Crystal & Case & Functional & Remark & Ea of the reverse step, with the products adsorbed apart as the reference [eV] \\
\hline
the reaction O2* → 2 O* on Ru(0001) precovered with 1.3 chd per nm² & 1.59 nm² cell, chd: 1,3-cyclohexadiene & RPBE//rev-vdW-DF2 & the search may have missed a lower arrangement of the layer; the saddle is mainly another motion than the bond's breaking & 3.62 \\